Calculated properties

Calculations on the 11 O atoms (those within 4 Å of the defect) at an O vacancy (charge 0; the missing O was bonded to 2 In and 1 Ga; nearest metals In at 1.5 Å, Ga at 1.9 Å, Zn at 3.0 Å, In at 3.1 Å and Ga at 3.4 Å) in amorphous InGaZnO4 with a low mass density of 4.75 g cm⁻³ with r2SCAN (remark: not checked against measurements; a learned potential made the glass; includes a lasting rearrangement of the glass) yield a site-averaged initial-state O 1s CLBE shift relative to the same sites without the defect of -0.30 eV. With r2SCAN, we obtain for the 12 O atoms (those within 4 Å of the defect) at an O vacancy (charge +2; the missing O was bonded to 2 In and 1 Zn; nearest metals In at 2.5 Å, In at 2.5 Å, Zn at 2.6 Å, Ga at 2.7 Å and Ga at 3.4 Å) in amorphous InGaZnO_x (In/Ga/Zn molar ratio 2/1/1) (remark: not checked against measurements; a learned potential made the glass; without the cell's charged background, about 0.2 eV higher per unit of positive charge) a site-averaged initial-state O 1s CLBE shift relative to the same sites without the defect of 0.07 eV. Calculations on the 12 non-hydroxyl O atoms (those within 4 Å of the defect) at interstitial H (charge +1; as a hydroxyl; nearest metals Ga at 2.4 Å, In at 2.5 Å, Ga at 2.6 Å, In at 2.7 Å and Ga at 2.8 Å) in amorphous oxide of In and Ga in the atomic ratio 1:2 with r2SCAN (remark: not checked against measurements; a learned potential made the glass; without the cell's charged background, about 0.2 eV higher per unit of positive charge) yield a site-averaged initial-state O 1s CLBE shift relative to the same sites without the defect of 0.07 eV. With PBEsol on HSE06 geometries, we obtain for the model's 9 O atoms bonded to four Al in the amorphous Al2O3 in a stack of Al0.25Ga0.75N(0001) with an overlayer of Al2O3 (remark: atoms' shifts narrowly missed their lab check; one small model of the interface; the glass has partly ordered) an average O 1s binding-energy shift in the initial-state approximation, referenced to the mean of the oxygen atoms inside the amorphous Al2O3 of 0.19 eV, a min ΔEB(O 1s, initial state) relative to the amorphous Al2O3 interior mean of -0.14 eV and a maximum initial-state O 1s core-level shift relative to the mean line inside the amorphous Al2O3 of 0.64 eV. Calculations on the 11 O atoms (those within 4 Å of the defect) at an O vacancy (charge +2; the missing O was bonded to 1 Ga and 2 Zn; nearest metals Zn at 2.3 Å, Zn at 2.6 Å, Zn at 2.7 Å, Zn at 2.7 Å and Ga at 3.1 Å) in amorphous oxide of Ga and Zn in the atomic ratio 1:5 with r2SCAN (remark: not checked against measurements; a learned potential made the glass; includes a lasting rearrangement of the glass; without the cell's charged background, about 0.2 eV higher per unit of positive charge) yield a site-averaged initial-state O 1s CLBE shift relative to the same sites without the defect of 0.31 eV. Calculations on the 13 O atoms (those within 4 Å of the defect) at an O vacancy holding one H (charge +1; as H on metal; the missing O was bonded to 1 In, 1 Ga and 1 Zn; nearest metals Ga at 1.8 Å, In at 2.1 Å, Zn at 2.5 Å, Ga at 2.8 Å and Zn at 3.4 Å) in amorphous InGaZnO_x (In/Ga/Zn molar ratio 1/2/1) with r2SCAN (remark: not checked against measurements; a learned potential made the glass; without the cell's charged background, about 0.2 eV higher per unit of positive charge) yield a site-averaged initial-state O 1s CLBE shift relative to the same sites without the defect of 0.19 eV. Calculations on the 12 non-hydroxyl O atoms (those within 4 Å of the defect) at interstitial H (charge -1; as a hydroxyl; nearest metals In at 2.5 Å, Zn at 2.7 Å, In at 2.7 Å, In at 2.8 Å and Zn at 3.1 Å) in amorphous InGaZnO_x (In/Ga/Zn molar ratio 3/1/1) with r2SCAN (remark: not checked against measurements; a learned potential made the glass; it may ionize in a larger cell; metals trap two of the electrons, and in HSE06 such forms are almost never as stable as charge +1; without the cell's charged background, about 0.2 eV higher per unit of positive charge) yield a site-averaged initial-state O 1s CLBE shift relative to the same sites without the defect of -0.08 eV. With r2SCAN, we obtain for the 14 O atoms (those within 4 Å of the defect) at an O vacancy holding one H (charge +1; as H on metal; the missing O was bonded to 4 In; nearest metals In at 2.0 Å, In at 2.3 Å, In at 2.6 Å, In at 2.7 Å and Ga at 3.4 Å) in amorphous In-Ga-Zn oxide (In:Ga:Zn = 10:1:1) (remark: not checked against measurements; a learned potential made the glass; without the cell's charged background, about 0.2 eV higher per unit of positive charge) a site-averaged initial-state O 1s CLBE shift relative to the same sites without the defect of 0.11 eV. With r2SCAN, we obtain for the 11 O atoms (those within 4 Å of the defect) at interstitial H (charge -1; as H on metal; nearest metals Ga at 1.6 Å, Zn at 1.9 Å, Zn at 2.6 Å, Ga at 2.7 Å and Ga at 3.1 Å) in amorphous InGaZnO_x (In/Ga/Zn molar ratio 1/3/6) (remark: not checked against measurements; a learned potential made the glass; usually not the lowest form at this charge; without the cell's charged background, about 0.2 eV higher per unit of positive charge) a site-averaged initial-state O 1s CLBE shift relative to the same sites without the defect of -0.17 eV. Calculations on the model's 23 O atoms bonded to two Hf and one Si in the amorphous SiO2 in a stack of HfO2 (monoclinic, (001) orientation) on SiO2 (amorphous) with PBEsol on HSE06 geometries (remark: atoms' shifts narrowly missed their lab check; one small model of the interface; includes this model's interface dipole) yield a mean initial-state O 1s binding-energy shift (relative to the mean line inside the monoclinic HfO2) of 0.16 eV, a lowest initial-state O 1s binding-energy shift (relative to the mean line inside the monoclinic HfO2) of -0.34 eV and a highest initial-state O 1s binding-energy shift (relative to the mean line inside the monoclinic HfO2) of 0.72 eV. Calculations on the 13 O atoms (those within 4 Å of the defect) at an O vacancy (charge 0; the missing O was bonded to 4 In; nearest metals In at 1.8 Å, In at 2.2 Å, In at 2.3 Å, In at 2.5 Å and In at 3.7 Å) in amorphous InGaZnO_x (In/Ga/Zn molar ratio 5/1/3) with r2SCAN (remark: not checked against measurements; a learned potential made the glass) yield a site-averaged initial-state O 1s CLBE shift relative to the same sites without the defect of 0.05 eV. With r2SCAN, we obtain for the 10 non-hydroxyl O atoms (those within 4 Å of the defect) at interstitial H (charge -1; as a hydroxyl; nearest metals In at 2.4 Å, In at 2.6 Å, In at 2.6 Å, In at 2.9 Å and In at 3.0 Å) in amorphous In-Zn oxide (In:Zn = 5:1) (remark: not checked against measurements; a learned potential made the glass; it may ionize in a larger cell; metals trap two of the electrons, and in HSE06 such forms are almost never as stable as charge +1; includes a lasting rearrangement of the glass; without the cell's charged background, about 0.2 eV higher per unit of positive charge) a site-averaged initial-state O 1s CLBE shift relative to the same sites without the defect of -0.06 eV. Calculations on the 90 O atoms in amorphous InGaZnO_x (In/Ga/Zn molar ratio 1/1/2) (defect-free, quenched sample 1) with r2SCAN (remark: not checked against measurements; a learned potential made the glass) yield a site-averaged O 1s binding energy shift ΔEB neglecting final-state effects for the 3 atoms with a first coordination shell of 4 Zn, relative to the overall O average of 0.08 eV. With r2SCAN, we obtain for the 13 O atoms (those within 4 Å of the defect) at interstitial H (charge -1; as H on metal; nearest metals In at 1.8 Å, In at 1.9 Å, Zn at 3.1 Å, In at 3.3 Å and Ga at 3.3 Å) in amorphous InGaZnO_x (In/Ga/Zn molar ratio 4/1/1) (remark: not checked against measurements; a learned potential made the glass; usually not the lowest form at this charge; without the cell's charged background, about 0.2 eV higher per unit of positive charge) a site-averaged initial-state O 1s CLBE shift relative to the same sites without the defect of -0.06 eV. Calculations on the model's 10 O atoms bonded to one Si and one Ti in the amorphous SiO2 in a stack of amorphous SiO2 between TiN(001) electrodes with 1.7 more O per nm² with PBEsol on r²SCAN geometries (remark: atoms' shifts narrowly missed their lab check; one small model of the interface; the shift's zero is unsure by a few tenths of an eV) yield an average initial-state O 1s chemical shift referenced to the mean peak position in amorphous SiO2 between 3 and 5.5 Å from the metal of -0.71 eV, a minimum O 1s initial-state CLS with respect to the average line position 3–5.5 Å from the metal in a-SiO2 of -0.88 eV and an O 1s ΔBE (initial state, max) vs. the a-SiO2 average at 3–5.5 Å from the metal of -0.47 eV. Calculations on the model's 72 O atoms bonded to three Al in the amorphous Al2O3 in a stack of Al2O3 on As-terminated GaAs(001) with PBEsol on HSE06 geometries (remark: atoms' shifts narrowly missed their lab check; one small model of the interface) yield an average O 1s binding-energy shift in the initial-state approximation, referenced to the mean of the oxygen atoms inside the amorphous Al2O3 of 0.09 eV, a min ΔEB(O 1s, initial state) relative to the amorphous Al2O3 interior mean of -1.17 eV and a maximum initial-state O 1s core-level shift relative to the mean line inside the amorphous Al2O3 of 1.03 eV.